First-principles data

DFT-r2SCAN gives Ti_Zn-doped Zn2SnO4 (P4122) at 3.12% Zn-site occupancy, 7.7×10²⁰ cm⁻³ (uncharged dopants in a regular array, each next to 6 oxygen atoms, r2SCAN lattice as before doping, SOC ignored) (remark: not checked against measurements) a band velocity at the Fermi surface normalized to the undoped band's (corrected for the dopant array's band folding) of 0.96, a Bloch spectral weight of the unfolded band at the Fermi level E_F of 94 %, a Ti band character at E_F of 4.1 % and a projected weight of the undoped band on the atom to be replaced, at the Fermi surface of 0.6 %.
LAK on r2SCAN geometries gives 3C-SiC (space group F-43m) with 1.56% of the Si atoms replaced by V (7.6×10²⁰ cm⁻³) (neutral dopants in a periodic supercell, lattice constants fixed at the undoped r2SCAN values, -42m site symmetry, without SOC) (remark: not checked against measurements; another form is close in energy, and other methods may prefer it) a CB group velocity divided by that of the pristine host, corrected for supercell folding and taken at the level one electron per impurity atom would reach of 0.84, a conduction-band unfolding weight at the nominal Fermi energy for one electron per impurity of 82 %, a relative V weight in conduction-band states at the one-electron-per-dopant filling level of 18 % and a pre-doping CB weight on the replaced atom at E_F for 1 e⁻ per dopant of 1.2 %.
LAK on r2SCAN geometries predicts that the F-43m ZnTe host with chlorine incorporated at 1.56% of the tellurium lattice positions (2.8×10²⁰ cm⁻³) (non-SOC calculation, ordered array of charge-neutral dopants, undoped r2SCAN+rVV10 cell parameters) (remark: not checked against measurements; the band is ill-defined at some k-points) has a band velocity at the Fermi surface normalized to the undoped band's (corrected for the dopant array's band folding) of 0.99, a Bloch spectral weight of the unfolded band at the Fermi level E_F of 96 %, a Cl band character at E_F of 1.0 % and a projected weight of the undoped band on the atom to be replaced, at the Fermi surface of 0.7 %.
TASK on r2SCAN geometries predicts that diamond-structure Ge (Fd-3m) in which V replaces 1.56% of the atoms (N_V = 6.8×10²⁰ cm⁻³) (non-SOC calculation, ordered array of neutral impurities, host at its undoped r2SCAN lattice constants, conduction band edge defined at L) (remark: not checked against measurements) has a band velocity at the Fermi surface normalized to the undoped band's (corrected for the dopant array's band folding) of 0.79, a Bloch spectral weight of the unfolded band at the Fermi level E_F of 77 %, a V band character at E_F of 12 % and a projected weight of the undoped band on the atom to be replaced, at the Fermi surface of 1.6 %.
TASK on r2SCAN geometries gives GaSb (F-43m) with Ge on 3.12% of the Sb sites (5.5×10²⁰ cm⁻³) (periodic array of neutral dopants, at the undoped r2SCAN+rVV10 lattice, no spin-orbit coupling) (remark: not checked against measurements) a band velocity at the Fermi surface normalized to the undoped band's (corrected for the dopant array's band folding) of 1, a Bloch spectral weight of the unfolded band at the Fermi level E_F of 99 %, a Ge band character at E_F of 2.4 % and a projected weight of the undoped band on the atom to be replaced, at the Fermi surface of 2.4 %.
DFT-r2SCAN gives InAlP2 in the P-4m2 structure with 12.5% Be occupancy of the In sublattice (1.4×10²¹ cm⁻³) (ordered alloy, neutral dopants in a periodic supercell, undoped r2SCAN lattice parameters, without SOC) (remark: not checked against measurements) a band velocity at the Fermi surface normalized to the undoped band's (corrected for the dopant array's band folding) of 1.01, a Bloch spectral weight of the unfolded band at the Fermi level E_F of 96 %, a Be band character at E_F of 1.3 % and a projected weight of the undoped band on the atom to be replaced, at the Fermi surface of 2.2 %.
LAK on r2SCAN geometries gives cubic ZnS (F-43m) with Ga on 3.12% of the Zn sites (8.0×10²⁰ cm⁻³) (periodic array of neutral dopants, at the undoped r2SCAN lattice, no spin-orbit coupling) (remark: not checked against measurements) a CB group velocity divided by that of the pristine host, corrected for supercell folding and taken at the level one electron per impurity atom would reach of 0.95, a conduction-band unfolding weight at the nominal Fermi energy for one electron per impurity of 84 %, a relative Ga weight in conduction-band states at the one-electron-per-dopant filling level of 1.8 % and a pre-doping CB weight on the replaced atom at E_F for 1 e⁻ per dopant of 1.4 %.
HSE06 on r2SCAN geometries gives the F-43m InAs host with gallium incorporated at 3.12% of the indium lattice positions (5.6×10²⁰ cm⁻³) (non-SOC calculation, ordered array of charge-neutral dopants, undoped r2SCAN+rVV10 cell parameters) (remark: not checked against measurements) a CB group velocity divided by that of the pristine host, corrected for supercell folding and taken at the level one electron per impurity atom would reach of 1, a conduction-band unfolding weight at the nominal Fermi energy for one electron per impurity of 98 %, a relative Ga weight in conduction-band states at the one-electron-per-dopant filling level of 2.1 % and a pre-doping CB weight on the replaced atom at E_F for 1 e⁻ per dopant of 1.9 %.